Simulation summary

| Formula | Space group | System | Theory | Result |
|---|---|---|---|---|
| ordered Hf<sub>0.5</sub>Zr<sub>1.5</sub>Pt<sub>2</sub>GaBi | No. 5 | - | PET-OMAD-S (machine-learned potential) | modulus of rigidity (Hill average) 59.46 GPa; VRH Young's modulus 155.7 GPa; highest phonon frequency at q = 0 for the cell used in the calculation 226.9 1/cm; ΔH<sub>mix</sub> relative to Zr<sub>2</sub>Pt<sub>2</sub>GaBi (I-42d) and Hf<sub>2</sub>Pt<sub>2</sub>GaBi (I-42d) -0.318 meV/atom; Poisson's ratio (Voigt–Reuss–Hill average) 0.309; aggregate compressional wave velocity V<sub>P</sub> 4.258 km/s |
| IrMgZn | No. 107 | (110) surface plane, 17.8 Å thick | r2SCAN+SOC | N(E) within ~0.2 eV of E<sub>F</sub> 0.369 states/eV per atom |